We ran DFT-PBEsol on GePb2C3 (C2/m, #12) and found that its first-shell ⟨d⟩ at the Pb site is 2.586 Å.
When TiTaGe2 (Pmm2, #25) is calculated with MACE-MPA-0 (machine-learned potential), the compression modulus is 149 GPa.
When YSc6InN8 (Pmm2, #25) is calculated with DFT (LDA) (remark: doubtful: it includes the strain energy of another functional's geometry), the E_f is -2.01 eV per atom.
When BaSrHfTiO6 (F-43m, #216) (-2.25% (001) biaxial strain) is calculated with DFT-PBEsol (remark: without LO-TO splitting), the ω_max(Γ) is 874 1/cm.
When ordered InP0.8As0.2 (Imm2, #44) is calculated with PET-MAD-S 1.6 (machine-learned potential), the compression modulus is 63 GPa.
We ran DFT (LDA) on CuAu-ordered Ga2SbAs (P-4m2) (+3.38% shear strain between [110] and [001]) and found that its energy relative to the unstrained structure is 4.048 meV per atom and its shear stress component is 1.536 GPa.
When ordered Sn0.4Si0.6C (Cm, #8) is calculated with MACE-MPA-0 (machine-learned potential), the lowest zone-center optical phonon frequency (negative if imaginary) is 106.7 1/cm.
When MnCoSn2 (P6/mmm, #191) is calculated with DFT-PBEsol, the volume is 17.1 Å3/atom.
We ran SevenNet-0 (machine-learned potential) on ThOs2Si2 (I4/mmm, #139) and found that its volume is 17.6 Å3/atom.
We ran DFT-PBE on GeInSbS4 (I-4m2, #119) and found that its E_f is -0.25 eV per atom.
We ran DFT-PBEsol on Sc2Ga2Al3N7 (Cm, #8) (-3.6% (001) biaxial strain) and found that its volume is 9.1 Å3/atom.
We ran WC on Ce3In (Pm-3m, #221) and found that its total magnetic moment per atom is 0.49 Bohr magnetons per atom.